With r²SCAN+rVV10, we obtain for the reaction Ti-O + H2 → Ti-H + H-O of one molecule with one Ti-O bond in amorphous TiO2 (at one 1.87 Å bond picked for a low transition state, with the attacked Ti bonded to 5 O, and the leaving O to 3 Ti at angles of 101° and 124° to the bond, at the transition state) (remark: a learned potential made the glass; other bonds change too; reducing the cations instead may be far more favourable; the attacked bond doesn't fully break) a Bader charge of the attacked Ti of 2.26 e, a Bader charge of the leaving O of -1.20 e, a Bader charge of the molecule's attacking H of -0.42 e and a Bader charge of the transferred H of 0.44 e.